Computed values

Crystal & Space group & Theory & States at the Fermi level [per eV per atom] \\
\hline
Y3Rh2 & P-3m1 & DFT (r2SCAN) & 0.55 \\
Ca2In3Sn4 & C2/m, No. 12 & DFT (r2SCAN) & 0.37 \\
Y2PtAl6 & P-3m1, No. 164 & DFT (r2SCAN) & 0.42 \\
Hf2TiC3 & Pnma & DFT (r2SCAN) & 0.12 \\
Sc2W3Si4 & P21/c, No. 14 & DFT (r2SCAN) & 0.29 \\
PdAg4Zn15 & P4/mmm, No. 123 & DFT (r2SCAN) & 0.21 \\
Y6Rh2AsTe3 & C2/m & r2SCAN+rVV10 & 0.56 \\
Ta8Pt & Fmmm, No. 69 & DFT (r2SCAN) & 0.82 \\
ordered ZrPdCuIn0.5Al0.5 & P-4m2, No. 115 & DFT (r2SCAN) & 0.37 \\
La3Pd6Sn5 & Pmmn & DFT (r2SCAN) & 0.48 \\
ordered Ba3PI1.5Br0.5 & C2/m, No. 12 & r2SCAN+rVV10 & 0.41 \\
NbCr2P & Cmcm & DFT (r2SCAN) & 0.55 \\
SrPt2B2C & I4/mmm, No. 139 & DFT (r2SCAN) & 0.13 \\
CrRh6Zn & P4/mmm, No. 123 & DFT (r2SCAN) & 1.07 \\
Zr3CoC & Cmcm, No. 63 & DFT (r2SCAN) & 0.68 \\
PtCu5Zn6 & Cmmm, No. 65 & DFT (r2SCAN) & 0.26 \\
CaYCo2Si4 & Amm2 & DFT (r2SCAN) & 0.51 \\
ordered Hf0.5Ti1.5CS & P3m1, No. 156 & DFT (r2SCAN) & 0.20 \\
CuInAl & P4/nmm, No. 129 & DFT (r2SCAN) & 0.28 \\
Nb2VRh & P42/mmc, No. 131 & DFT (r2SCAN) & 0.78 \\
Y4C2Se & R-3m, No. 166 & r2SCAN+rVV10 & 0.38 \\
CuAg4In & P4/mmm & DFT (r2SCAN) & 0.29 \\
MnAu8Zn2 & C2/m, No. 12 & DFT (r2SCAN) & 0.24 \\
ZnMnHfS4 & Imma, No. 74 & DFT (r2SCAN) & 0.040 \\